Computed values

Formula; Symmetry; System; Functional; Result
PdB; P4/nmm; -; r2SCAN; calculated energy gap 0.00 eV
MnV2Ti; Immm; -; HSEsol; DOS within ~0.4 eV of EF 0.644 states/eV per atom
Sn2HfF8; C2/m; -; LDA; formation energy from the elements -3.16 eV atom⁻¹
Rb5HBr3F; Cm; in the Cs5HBr3F lattice; PBEsol; calculated minimum direct band gap 3.115 eV